First-principles data

[TASK on r2SCAN+rVV10 geometries] T-phase (P4mm) PbTiO₃ (001) layer between two grounded Pt (001) contacts, 17 cation planes thick, ending in PbO, fcc Pt strained to fit the film, abrupt single-domain model, with Ca in place of all the outermost cations at its top interface, at the top electrode (remark: the same calculation in r2SCAN+rVV10 missed its lab check; carriers spilled into the film in r2SCAN+rVV10, so barriers and fields reflect a pinned band edge, not the interface; includes any change in the interface's bonding): n-type Schottky barrier for P away from the electrode relative to P toward it = 2.27 eV
[RPBE on r2SCAN+rVV10 geometries] ferroelectric o-phase (Pca21) ZrO₂ (111) layer between two grounded W-terminated WN (0001) contacts, 6-cation-layer monodomain film, abrupt interfaces, NiAs-type WN electrodes strained to match, cubic fluorite as the polarization reference (remark: the same calculation in r2SCAN+rVV10 missed its lab check; includes any change in the interface's bonding): n-type Schottky barrier for P away from the electrode relative to P toward it = -0.55 eV
[TASK on r2SCAN+rVV10 geometries] a shorted capacitor of polar (Pca21) ZrO2 (001) between Ir(111) electrodes, 8 cation planes thick, fcc Ir strained to fit the film, abrupt single-domain model, polarization counted from cubic fluorite (remark: the same calculation in r2SCAN+rVV10 missed its lab check; the electrode is strained by up to 6.2%; includes any change in the interface's bonding): n-type Schottky barrier for P away from the electrode relative to P toward it = 0.30 eV
[RPBE on r2SCAN+rVV10 geometries] shorted Hf₀.₅Zr₀.₅O₂-based FeCAP (Pca21 phase, (001) orientation) with CoSi₂(001) electrodes terminated by silicon, 8 cation planes thick, ordered alloy, fluorite-type CoSi2 strained to fit the film, abrupt single-domain model, polarization counted from cubic fluorite, with 1 O removed for each outermost cation at its top interface, at the top electrode (remark: the same calculation in r2SCAN+rVV10 missed its lab check; the electrode is strained by up to 5.1%; includes any change in the interface's bonding): n-type Schottky barrier for P away from the electrode relative to P toward it = 0.99 eV
[r2SCAN+rVV10] T-phase (P4mm) BaTiO₃ (001) layer between two grounded Cr (001) contacts, 17 cation layers, TiO₂-terminated, bcc Cr strained to match the film, abrupt interfaces, single domain (remark: this method missed its lab check; sensitive to spin; carriers spilled into the film in r2SCAN+rVV10, so barriers and fields reflect a pinned band edge, not the interface; includes any change in the interface's bonding): n-type Schottky barrier for P away from the electrode relative to P toward it = 0.64 eV, thick-film-scaled change in the interfacial barrier E_C − E_F on ferroelectric switching (P away from minus toward the electrode) = 0.93 eV, effective screening length λ_eff = 0.119 Å
[LDA on r2SCAN+rVV10 geometries] T-phase (P4mm) BaTiO₃ (001) layer between two grounded Pt (001) contacts, 21 cation planes thick, ending in TiO2, fcc Pt strained to fit the film, abrupt single-domain model (remark: the same calculation in r2SCAN+rVV10 missed its lab check; carriers spilled into the film in r2SCAN+rVV10, so barriers and fields reflect a pinned band edge, not the interface; includes any change in the interface's bonding): n-type Schottky barrier for P away from the electrode relative to P toward it = 0.50 eV
[PBEsol on r2SCAN+rVV10 geometries] ferroelectric o-phase (Pca21) ZrO₂ (001) layer between two grounded Hf-terminated HfN (111) contacts, 8 cation layers, rock-salt HfN strained to match the film, abrupt interfaces, single domain, polarization referenced to cubic fluorite (remark: the same calculation in r2SCAN+rVV10 missed its lab check; a band edge is near the Fermi level in r2SCAN+rVV10, so carriers may spill into the film; includes any change in the interface's bonding): n-type Schottky barrier for P away from the electrode relative to P toward it = 0.59 eV
[PBEsol on r2SCAN+rVV10 geometries] TiN/Al₀.₆₇Sc₀.₃₃N/TiN stack in short circuit ((0001)-oriented wurtzite film, Ti-terminated (111) electrodes), 8 cation planes thick, ordered alloy with zigzag chains of the rarer cation, rock-salt TiN strained to fit the film, abrupt single-domain model, with 1/3 N removed for each outermost cation at its top interface, at the top electrode (remark: the same calculation in r2SCAN+rVV10 missed its lab check; the electrode is strained by up to 5.6%; a band edge may be pinned at the Fermi level; includes any change in the interface's bonding): n-type Schottky barrier for P away from the electrode relative to P toward it = -0.13 eV
[r2SCAN+rVV10] TaN/Al₀.₇₅Sc₀.₂₅N/TaN stack in short circuit ((0001)-oriented wurtzite film, N-terminated (111) electrodes), ferroelectric: 8 cation layers, single domain, ordering: zigzag minority-cation chains, electrodes: rock-salt TaN strained to the ferroelectric, interfaces: abrupt (remark: this method missed its lab check; an electrode reconstructed; includes any change in the interface's bonding): n-type Schottky barrier for P away from the electrode relative to P toward it = -0.47 eV, thick-film-scaled change in the interfacial barrier E_C − E_F on ferroelectric switching (P away from minus toward the electrode) = -0.45 eV, effective screening length λ_eff = -0.017 Å
[r2SCAN+rVV10] short-circuited metal-insulator-metal stack (metal: Pt(111), insulator: wurtzite Al₀.₆₇Sc₀.₃₃N(0001)), 8 cation planes thick, ordered alloy with zigzag chains of the rarer cation, fcc Pt strained to fit the film, single domain, with 1 N added for each outermost cation at its top interface, at the top electrode (remark: this method missed its lab check; an interface reacted; includes any change in the interface's bonding): n-type Schottky barrier for P away from the electrode relative to P toward it = 0.50 eV, thick-film-scaled change in the interfacial barrier E_C − E_F on ferroelectric switching (P away from minus toward the electrode) = 0.50 eV, effective screening length λ_eff = 0.021 Å
[RPBE on r2SCAN+rVV10 geometries] (001)-oriented ferroelectric Hf₀.₅Zr₀.₅O₂ film (Pca2_1) sandwiched between short-circuited NbN(001) electrodes, single-domain ordered-alloy slab with 8 cation planes, rock-salt-structured NbN strained to match it, abrupt contacts, P = 0 for cubic fluorite (remark: the same calculation in r2SCAN+rVV10 missed its lab check; the electrode is strained by up to 6.6%; includes any change in the interface's bonding): n-type Schottky barrier for P away from the electrode relative to P toward it = 0.73 eV
[LDA on r2SCAN+rVV10 geometries] short-circuited MIM structure (insulator: wurtzite GaN(0001), electrodes: CoAl(110)), single-domain film of 8 cation layers, abrupt interfaces, CsCl-type CoAl coherently strained to the film (remark: the same calculation in r2SCAN+rVV10 missed its lab check; sensitive to spin; includes any change in the interface's bonding): n-type Schottky barrier for P away from the electrode relative to P toward it = -0.74 eV
[PBEsol on r2SCAN+rVV10 geometries] a shorted capacitor of tetragonal (P4mm) BaTiO3 (001) between TiC(001) electrodes, 16 cation planes thick, ending in TiO2 below and BaO above, rock-salt TiC strained to fit the film, abrupt single-domain model, at the bottom electrode (remark: the same calculation in r2SCAN+rVV10 missed its lab check; the electrode is strained by up to 8.2%; a band edge may be pinned at the Fermi level; sensitive to the k-mesh; carriers spilled into the film in r2SCAN+rVV10, so barriers and fields reflect a pinned band edge, not the interface; includes any change in the interface's bonding): n-type Schottky barrier for P away from the electrode relative to P toward it = 0.80 eV
[PBEsol on r2SCAN+rVV10 geometries] ferroelectric Pca2_1 Hf₀.₅Zr₀.₅O₂(111) film sandwiched between Ru(0001) electrodes under short-circuit conditions, 6 cation planes thick, ordered alloy, hcp Ru strained to fit the film, abrupt single-domain model, polarization counted from cubic fluorite, with Y in place of all the outermost cations and 1/2 O removed for each outermost cation at its top interface, at the bottom electrode (remark: the same calculation in r2SCAN+rVV10 missed its lab check; includes any change in the interface's bonding): n-type Schottky barrier for P away from the electrode relative to P toward it = -0.20 eV
[PBEsol with a finer k-mesh on r2SCAN+rVV10 geometries] ferroelectric Pca2_1 Hf₀.₅Zr₀.₅O₂(001) film sandwiched between Mo(110) electrodes under short-circuit conditions, 8 cation planes thick, ordered alloy, bcc Mo strained to fit the film, abrupt single-domain model, polarization counted from cubic fluorite, with 1/2 O removed for each outermost cation at its top interface, at the bottom electrode (remark: the same calculation in r2SCAN+rVV10 missed its lab check; includes any change in the interface's bonding): n-type Schottky barrier for P away from the electrode relative to P toward it = 0.14 eV
[r2SCAN+rVV10] short-circuited metal-insulator-metal stack (metal: Rh(001), insulator: wurtzite AlN(0001)), 8 cation planes in the film, lattice mismatch taken up by straining the fcc rhodium, sharp-interface monodomain model (remark: this method missed its lab check; includes any change in the interface's bonding): n-type Schottky barrier for P away from the electrode relative to P toward it = 0.06 eV, thick-film-scaled change in the interfacial barrier E_C − E_F on ferroelectric switching (P away from minus toward the electrode) = 0.06 eV, effective screening length λ_eff = 0.002 Å